Computed values

| crystal | system | method | remark | quadrupole coupling C_Q of ¹⁷O [MHz] |
|---|---|---|---|---|
| amorphous InGaZnO4 of low density (5.24 g/cm³) | O atom (bonded to 1 In, 1 Ga and 1 Zn; 2.67 Å from the defect) at interstitial H (charge -1; as H on metal; nearest metals Zn at 1.6 Å, Zn at 1.7 Å, In at 3.3 Å, Zn at 3.4 Å and Zn at 3.4 Å) | HSE06 on r2SCAN geometries | such values missed their lab check; a learned potential made the glass; usually not the lowest form at this charge | 5.02 |